Computed values

A free-standing 2D crystal of Ge3Bi3SbAs2Se12 was studied in GGA-PBEsol (remark: doubtful: it includes the strain energy of another functional's geometry), where its ΔE_mix vs. isostructural 2D GeBiSbSe4 and 2D GeBiAsSe4 equals 2.606 meV/atom.